sX-LDA predicts that the (110) surface of InAlBi2 [I-42d] (9.3 Å film) has an IP of 4.49 eV. r²SCAN predicts that YHOSe (010) [P21/m, No. 11] (13.8 Å film) has a CBM depth below vacuum of 2.22 eV. PET-OMAD-S (machine-learned potential) gives K2Al2SeSTe2 [C2] a bulk modulus of 25 GPa. r2SCAN+SOC predicts that CuAuY2Si2 (11-20) [P-6m2, No. 187] (8.3 Å film) (remark: doubtful) has a mean density of states in a window of roughly ±0.2 eV centred on E_F of 0.233 states/eV per atom. r²SCAN predicts that Cu2Ni3Ca [P6/mmm, No. 191] has a lattice constant a of 4.907 angstrom and a c of 3.952 angstrom. HSE gives In_{Pd} (next to 7 Al, 1 Hf and 6 Pd) in Al2Pd3Hf [P-3m1, No. 164] (1 in 18) a mean density of states in a window of roughly ±0.4 eV centred on E_F of 0.377 states/eV per atom. LAK predicts that a neutral Pt vacancy in MgPtPdGe [F-43m] (32-atom cell) has a mean density of states in a window of roughly ±0.4 eV centred on E_F of 0.406 states/eV per atom. GGA-PBEsol gives Cd4BeTe5 [Imm2, No. 44] a formation energy from the elements of -0.35 eV atom⁻¹. r²SCAN predicts that S_{i}× in InY4S2 [P21/m, No. 11] (28-atom cell) (remark: doubtful: the result may have an error that comes from the set-up or the analysis) has a maximum host-atom displacement of 3.294 angstrom. PBE0-1/3 predicts that Ge substituting for As in Ba2Ca2As2O [I4/mmm] (1 in 10) (remark: doubtful) has a calculated largest energy gap near the Fermi level of 1.665 eV. HSE gives NiPtPdTe6 [P312, No. 149] a calculated bandgap energy of 0.00 eV. PET-MAD-S 1.6+D3(BJ) (machine-learned potential) predicts that K2SBr5Cl [I4mm, No. 107] (remark: doubtful: the cell and its end members may not have kept one structure) has a ΔH_mix relative to K2SCl6 (Fm-3m) and K2SBr6 (Fm-3m) of 3.654 meV per atom. r²SCAN predicts that the (11-20) surface of TaNbC [P3m1] (6.2 Å film) has a surface energy of 3.52 J/m2. HSEsol predicts that Pt2Hf2Se5Te3 [Pm, No. 6] (remark: doubtful: the average over energy may be far from the value at the Fermi level itself, and can even change the other way) has a mean density of states in a window of roughly ±0.4 eV centred on E_F of 0.108 states/eV per atom. TPSS predicts that V_{Sc}× in NbSc2B6 [P6/mmm, No. 191] (27-atom cell, from the pure elements) (remark: doubtful: it includes the strain energy of another functional's geometry) has a defect formation energy of 5.43 eV. LDA gives CuMoTi (100) [P4/nmm, No. 129] (6.2 Å film) (remark: doubtful: it includes the strain energy of another functional's geometry) a surface energy of 3.03 J/m2. GGA-PBEsol gives Rh5Ti4Sc [P4/mmm, No. 123] a mean density of states in a window of roughly ±0.2 eV centred on E_F of 1.030 states/eV per atom, a Hill shear modulus of 55.62 GPa, a Young's modulus (Voigt–Reuss–Hill average) of 152.1 GPa, an elastic constant C11 of 270.0 GPa, an elastic constant C12 of 134.1 GPa and an elastic constant C13 of 164.9 GPa. r2SCAN+rVV10 predicts that Al3PdMg3Ge2 (10-10) [P-62m, No. 189] (17.5 Å film) (remark: doubtful: it includes the strain energy of another functional's geometry) has a surface energy of 1.10 J/m2. HSE gives Mn2La3N5 (100) [Immm, No. 71] (3.6 Å film) (remark: not the ground state; doubtful) a CBM depth below vacuum of 1.43 eV. GAM gives Pd3Ta (10-11) [P63/mmc, No. 194] (13.2 Å film) a mean density of states in a window of roughly ±0.2 eV centred on E_F of 0.537 states/eV per atom. HSE predicts that a film with its surfaces parallel to the (101) planes of Ir2Ti2Mg (about 11 Å thick (on the ordered crystal's own axes), with Ru for the outermost Ir) has a mean density of states in a window of roughly ±0.2 eV centred on E_F of 0.424 states/eV per atom. r²SCAN gives V_{Se}× (next to 3 Mg and 1 Mn) in MnMg2BaSe4 [Cmcm, No. 63] (32-atom cell) a total spin moment m_s of the cell of 0.000 Bohr magnetons and a highest spin magnetic moment among all atomic sites of 4.510 Bohr magnetons. HISS gives Ag8Pt (001) [I4/mmm, No. 139] (4.0 Å film) a calculated bandgap energy of 0.00 eV. GGA-PBEsol predicts that Zn3Mg2S3Te2 (11-20) [R3m, No. 160] (8.2 Å film) has a CBM depth below vacuum of 3.43 eV. HSE gives Ga_{i}× in GaAg14Ge [Amm2, No. 38] (32-atom cell, from the pure elements) (remark: doubtful: it includes the strain energy of another functional's geometry) a defect formation energy of 1.82 eV. PET-OMat-S+D3(BJ) (machine-learned potential) predicts that SiTe2 [C2/c] has a Hill shear modulus of 14.79 GPa, a Young's modulus (Voigt–Reuss–Hill average) of 35.82 GPa and a ν_VRH of 0.211. r²SCAN gives Ni substituting for Ru (13-fold site) in NbRu3Si2 [P4/mmm] (1 in 12) a lattice constant a of 2.882 angstrom, a c of 9.650 angstrom, a doped-site bond distance d_avg, averaged over the 13 nearest neighbours of 2.721 angstrom and a relative change in mean atomic volume of -0.625 %. GGA-PBEsol predicts that InAgMgSe3 (010) [Cm, No. 8] (8.5 Å film) has a CBM depth below vacuum of 4.32 eV. LDA predicts that Ge_{Ga} (next to 1 Ga and 3 Se) in Ga3InSe2S2 [P-3m1, No. 164] (1 in 18) (remark: doubtful: it includes the strain energy of another functional's geometry) has a substitution energy E_sub of 1.68 eV. HSE gives ZnZr3O (110) [Cmcm, No. 63] (6.5 Å film) (remark: doubtful: it includes the strain energy of another functional's geometry) a surface energy of 1.93 J/m2. HSE gives Au4Ag3Bi [Pmma] (remark: doubtful) a mean density of states in a window of roughly ±0.4 eV centred on E_F of 0.235 states/eV per atom. DD-r2SCANH gives Sc_{Y}× in ScYCSe [R3m, No. 160] (64-atom cell) a calculated largest energy gap near the Fermi level of 0.810 eV and a calculated gap between the highest occupied and lowest unoccupied levels of 0.810 eV.